{"compound": "ordered Hf0.75Ti0.25N", "space_group": "Pm-3m, no. 221", "method": "MACE-MPA-0 (machine-learned potential)", "volume [A^3/atom]": 11.2}
{"compound": "GeSn2N4", "space_group": "P21/m, no. 11", "method": "SevenNet-l3i5 (machine-learned potential)", "Voigt–Reuss–Hill shear modulus [GPa]": 40.37, "Young's modulus E in the Hill approximation [GPa]": 109.1, "isotropic Poisson ratio (VRH)": 0.351, "Vickers hardness (empirical model) [GPa]": 6.096, "aggregate compressional wave velocity VP [km s⁻¹]": 5.648, "S-wave velocity of the polycrystalline material [km s⁻¹]": 2.708}
{"compound": "MoW2Se6", "system": "nanosheet", "method": "PBEsol", "⟨dNN⟩ [Å]": 2.521, "vertical distance between the top and bottom atoms [Å]": 3.343, "unit cell dimension a [Å]": 5.668, "⟨d⟩ from the Se site to its 3 NNs [Å]": 2.522}
{"compound": "B2 cobalt monoaluminide", "space_group": "Pm-3m, no. 221", "system": "ε_biax = +1% in the (001) plane, all other strains zero", "method": "LDA", "DOS near EF (about ±0.2 eV) [states/eV per atom]": 0.420, "avg. Fermi velocity vF [10⁵ m/s]": 3.289, "E_strain [meV atom⁻¹]": 3.154, "average in-plane normal stress (+ tensile, − compressive) [GPa]": 4.592}
{"compound": "HgBe3S2Se2", "space_group": "Pmm2", "method": "LDA", "calculated direct band gap [eV]": 1.388}
{"compound": "Au4N3Br3", "space_group": "C2, no. 5", "method": "PET-MAD-S 1.6 (machine-learned potential)", "volume [A^3/atom]": 20.4}
{"compound": "wurtzite gallium(III) antimonide", "space_group": "P63mc, no. 186", "experiment": "GaSb (F-43m): bulk modulus 55 GPa (crystalline)", "method": "LDA", "bulk modulus [GPa]": 56}
{"compound": "beta-germanium(IV) nitride", "method": "SevenNet-l3i5+D3(BJ) (machine-learned potential)", "volume [A^3/atom]": 12.5}
{"compound": "Se", "space_group": "P3121", "system": "+1% uniaxial strain along [0001]", "method": "LDA", "E_strain [meV atom⁻¹]": 0.537, "longitudinal stress in uniaxial tension (+) or compression (−) [GPa]": 0.739}
{"compound": "Bi4SeTe5", "system": "sheet, +2.4% uniaxial strain in its plane, at right angles to a shortest lattice vector", "method": "PBEsol", "E_strain [meV atom⁻¹]": 3.011, "in-plane uniaxial stress (+ tensile, − compressive) [N/m]": 1.276}
{"compound": "ZrSnSe2Te2", "system": "nanosheet", "method": "PBEsol", "remark": "doubtful", "workfunction [eV]": 5.37}
{"compound": "GaAlBAs3", "space_group": "P3m1", "method": "r2SCAN", "E_form [eV/atom]": -0.20}
{"compound": "ordered Mg0.5Zn0.5O", "space_group": "Cmmm, no. 65", "method": "r2SCAN", "volume [A^3/atom]": 12.3}
{"compound": "LiAsZr2O6", "space_group": "P4/mmm, no. 123", "method": "AM05", "volume [A^3/atom]": 13.4}
{"compound": "InGa2AlO6", "space_group": "R3, no. 146", "method": "PBE", "E_form [eV/atom]": -2.02}
{"compound": "In2AlP2As", "space_group": "I-4m2, no. 119", "system": "same cell size and shape as In2GaP2As", "method": "PBEsol", "calculated direct band gap [eV]": 0.851}
{"compound": "InSc3O6", "space_group": "R3, no. 146", "method": "SevenNet-l3i5+D3(BJ) (machine-learned potential)", "remark": "without LO-TO splitting", "highest optical phonon frequency at Γ [cm^-1]": 620}
{"compound": "HgZnAsI", "space_group": "P3m1", "method": "PBE+D3(BJ)", "lowest Γ-point phonon frequency excluding acoustic modes (imaginary reported as negative) [cm^-1]": 16.78}
{"compound": "PtCoSi2", "space_group": "Pmn21, no. 31", "method": "AM05", "volume [A^3/atom]": 13.1}
{"compound": "CuGe2", "space_group": "Fmmm, no. 69", "method": "r2SCAN", "DOS near EF (about ±0.4 eV) [states/eV per atom]": 0.330}
{"compound": "CuGeO2", "space_group": "P4/nmm, no. 129", "method": "rVV10", "E_form [eV/atom]": -0.84}
{"compound": "wurtzite gallium(III) phosphide", "system": "-0.8% axial strain in the [0001] direction", "experiment": "unstrained GaP (zincblende, F-43m): static permittivity 11.1 (300 K)", "method": "PBEsol", "remark": "doubtful", "ε(0)": 12.2}
{"compound": "Ba3SnS5", "space_group": "I4/mcm, no. 140", "method": "revPBE", "electron band mass [mₑ]": 0.71}
{"compound": "Ta2O5 (tantalum(V) oxide)", "space_group": "Pmmn, no. 59", "experiment": "Ta2O5 (phase not stated): band gap 3.9 eV", "method": "LDA", "calculated electronic band gap [eV]": 2.15}
{"compound": "InAl3N3As", "space_group": "P3m1, no. 156", "system": "ε_biax = +3% in the (0001) plane", "method": "PBEsol", "lattice strain Δd/d0 of the (0001) planes [%]": -2.277}
{"compound": "Hf2Sn2PI", "space_group": "P4mm, no. 99", "method": "optB86b-vdW", "remark": "doubtful", "DOS near EF (about ±0.2 eV) [states/eV per atom]": 0.254}
{"compound": "CdI2 (cadmium(II) iodide)", "system": "nanosheet, in-plane εxx = εyy = -1.5%", "method": "PBEsol+D3", "ionization potential (IP) [eV]": 5.90}
{"compound": "MnCo7", "space_group": "Cmm2, no. 35", "system": "+2% axial strain in the [100] direction", "method": "PBE", "DOS near EF (about ±0.2 eV) [states/eV per atom]": 1.214, "electron spin polarization in an energy window around EF [%]": -30.25, "max. atomic spin moment ms [Bohr magnetons]": 2.692, "E_strain [meV atom⁻¹]": 2.791, "longitudinal stress in uniaxial tension (+) or compression (−) [GPa]": 3.567}
{"compound": "Ti6GaBSb", "space_group": "P-6", "system": "+1% uniaxial strain along [0001]", "method": "PBE", "DOS near EF (about ±0.2 eV) [states/eV per atom]": 0.690, "E_strain [meV atom⁻¹]": 0.558, "longitudinal stress in uniaxial tension (+) or compression (−) [GPa]": 1.526}
{"compound": "ordered Sn0.4Si0.6", "space_group": "Imm2, no. 44", "method": "PBEsol", "unit cell dimension a [Å]": 4.121, "unit-cell edge length b [Å]": 20.78, "c lattice constant [Å]": 5.900, "density [g cm⁻³]": 4.230, "⟨dNN⟩ [Å]": 2.455, "smallest first-neighbour distance of silicon [Å]": 2.346}
{"compound": "Ta4O5S5", "space_group": "P-1, no. 2", "method": "PBE", "E_form [eV/atom]": -1.64}
{"compound": "MgGa2S2Se2", "space_group": "C2, no. 5", "method": "HSE06@PBE", "calculated electronic band gap [eV]": 3.24}